Y3PtCd2 (space group P-3m1)
functional: r2SCAN
crystallographic density D_x: 7.910 g/cm³
mean nearest-neighbor separation: 3.092 Å
lattice parameter along the a axis: 5.123 Å
lattice parameter c: 6.341 Å
average distance from the Cd site to its 14 nearest neighbors: 3.354 Å

rhombohedral BrCsF2 (space group #166)
functional: r2SCAN
crystallographic density D_x: 3.363 g/cm³
mean nearest-neighbor separation: 2.235 Å
lattice parameter along the a axis: 4.967 Å
lattice parameter c: 17.39 Å
average distance from the Br site to its 2 nearest neighbors: 1.976 Å

tetragonal Cs2FGaH4 (space group #123)
functional: HSE06
crystallographic density D_x: 3.602 g/cm³
mean nearest-neighbor separation: 2.118 Å
lattice parameter along the a axis: 6.223 Å
lattice parameter c: 4.268 Å
average distance from the Ga site to its 6 nearest neighbors: 1.859 Å

monoclinic Mn5Pt6Ru (space group #12)
functional: PBEsol
remark: not the ground state
crystallographic density D_x: 15.16 g/cm³
mean nearest-neighbor separation: 2.645 Å
lattice parameter along the a axis: 9.256 Å
cell parameter along the b axis: 5.489 Å
lattice parameter c: 8.052 Å
β angle of the conventional unit cell: 124.1 deg

chalcopyrite silver indium telluride
functional: r2SCAN
crystallographic density D_x: 5.818 g/cm³
mean nearest-neighbor separation: 2.803 Å
lattice parameter along the a axis: 6.519 Å
lattice parameter c: 12.84 Å
average distance from the Ag site to its 4 nearest neighbors: 2.797 Å
lab value: density = 6.08 g/cm³ (chalcopyrite), a = 6.406 Å (chalcopyrite)

orthorhombic Ba2HgS3 (space group #62)
functional: HSE06
crystallographic density D_x: 5.537 g/cm³
mean nearest-neighbor separation: 2.756 Å
lattice parameter along the a axis: 12.16 Å
cell parameter along the b axis: 4.353 Å
lattice parameter c: 12.95 Å
average distance from the Hg site to its 4 nearest neighbors: 2.559 Å
lab value: density = 5.59 g/cm³ (measured density)

trigonal AuSb2Te4 (space group #156)
functional: r2SCAN+rVV10
crystallographic density D_x: 7.207 g/cm³
mean nearest-neighbor separation: 2.863 Å
lattice parameter along the a axis: 4.073 Å
lattice parameter c: 15.25 Å
average distance from the Au site to its 4 nearest neighbors: 2.722 Å

triclinic Cd3MgS3Se2Zn (space group #1), P1 order with 47% unlike pairs
functional: HSE06
crystallographic density D_x: 4.525 g/cm³
mean nearest-neighbor separation: 2.473 Å
lattice parameter along the a axis: 7.187 Å
cell parameter along the b axis: 8.237 Å
lattice parameter c: 9.238 Å

MoCo (space group R-3m)
functional: r2SCAN
remark: not the ground state
crystallographic density D_x: 9.473 g/cm³
mean nearest-neighbor separation: 2.664 Å
lattice parameter along the a axis: 2.664 Å
lattice parameter c: 13.25 Å
average distance from the Co site to its 12 nearest neighbors: 2.678 Å

tetragonal NbRu3TiW (space group #99)
functional: r2SCAN
crystallographic density D_x: 11.53 g/cm³
mean nearest-neighbor separation: 2.646 Å
lattice parameter along the a axis: 2.986 Å
lattice parameter c: 10.14 Å
average distance from the Ti site to its 12 nearest neighbors: 2.736 Å

trigonal O3Sr2Zn (space group #164)
functional: PBEsol
crystallographic density D_x: 5.632 g/cm³
mean nearest-neighbor separation: 2.387 Å
lattice parameter along the a axis: 3.459 Å
lattice parameter c: 8.213 Å
average distance from the Sr site to its 6 nearest neighbors: 2.500 Å

orthorhombic Co3Se2 (space group #63)
functional: PBEsol
crystallographic density D_x: 8.751 g/cm³
mean nearest-neighbor separation: 2.347 Å
lattice parameter along the a axis: 3.326 Å
cell parameter along the b axis: 11.18 Å
lattice parameter c: 6.830 Å
first-shell ⟨d⟩ at the Co site: 2.498 Å

rhombohedral Ca3In3MgSr (space group #166), R-3m order with 50% unlike pairs
functional: r2SCAN
crystallographic density D_x: 3.985 g/cm³
mean nearest-neighbor separation: 3.347 Å
lattice parameter along the a axis: 5.533 Å
lattice parameter c: 54.39 Å

orthorhombic CaMn2O3 (space group #65)
functional: r2SCAN
crystallographic density D_x: 4.428 g/cm³
mean nearest-neighbor separation: 2.034 Å
lattice parameter along the a axis: 3.943 Å
cell parameter along the b axis: 11.64 Å
lattice parameter c: 3.233 Å
average distance from the Mn site to its 4 nearest neighbors: 1.961 Å

tetragonal CrMnPt6 (space group #123)
functional: PBEsol
crystallographic density D_x: 18.37 g/cm³
mean nearest-neighbor separation: 2.723 Å
lattice parameter along the a axis: 3.868 Å
lattice parameter c: 7.718 Å
average distance from the Pt site to its 12 nearest neighbors: 2.733 Å

ZnIn2GeO6 (space group P-3m1)
functional: rev-vdW-DF2
crystallographic density D_x: 6.033 g/cm³
mean nearest-neighbor separation: 2.050 Å
lattice parameter along the a axis: 3.231 Å
average distance from the In site to its 4 nearest neighbors: 2.049 Å

NpRu2Ge2 (space group I4/mmm)
functional: PBEsol
crystallographic density D_x: 11.29 g/cm³
mean nearest-neighbor separation: 2.575 Å
lattice parameter along the a axis: 4.182 Å
lattice parameter c: 9.830 Å
average distance from the Ru site to its 4 nearest neighbors: 2.417 Å

TiPt3Zn2 (space group P4/mmm)
functional: PBEsol
crystallographic density D_x: 14.76 g/cm³
mean nearest-neighbor separation: 2.673 Å
lattice parameter along the a axis: 2.828 Å
lattice parameter c: 10.75 Å
average distance from the Ti site to its 12 nearest neighbors: 2.755 Å

TiNi2Al5 (space group I4/mmm)
functional: r2SCAN
crystallographic density D_x: 4.567 g/cm³
mean nearest-neighbor separation: 2.495 Å
lattice parameter along the a axis: 3.915 Å
lattice parameter c: 14.24 Å
average distance from the Ti site to its 12 nearest neighbors: 2.811 Å

monoclinic Al5As4Ga3Sb4 (space group #8)
functional: r2SCAN
crystallographic density D_x: 4.419 g/cm³
mean nearest-neighbor separation: 2.525 Å
lattice parameter along the a axis: 14.55 Å
cell parameter along the b axis: 8.413 Å
lattice parameter c: 8.470 Å
β angle of the conventional unit cell: 125.0 deg

monoclinic Hg2SeSn2Te3 (space group #12)
functional: PBEsol
crystallographic density D_x: 8.243 g/cm³
mean nearest-neighbor separation: 2.977 Å
lattice parameter along the a axis: 14.08 Å
cell parameter along the b axis: 4.288 Å
lattice parameter c: 7.432 Å
β angle of the conventional unit cell: 98.81 deg

ScGeSbTe4 (space group R3m)
functional: r2SCAN+rVV10
crystallographic density D_x: 5.887 g/cm³
mean nearest-neighbor separation: 2.900 Å
lattice parameter along the a axis: 4.179 Å
lattice parameter c: 41.95 Å
first-shell ⟨d⟩ at the Te site: 2.982 Å

cubic CaI6K2Pb (space group #225)
functional: HSE06
crystallographic density D_x: 3.685 g/cm³
mean nearest-neighbor separation: 3.363 Å
lattice parameter along the a axis: 12.51 Å
average distance from the I site to its 2 nearest neighbors: 3.128 Å

CsRbHg2SbP (space group P-3m1)
functional: PBEsol
crystallographic density D_x: 6.226 g/cm³
mean nearest-neighbor separation: 3.049 Å
lattice parameter along the a axis: 4.645 Å
lattice parameter c: 22.05 Å
average distance from the Hg site to its 3 nearest neighbors: 2.687 Å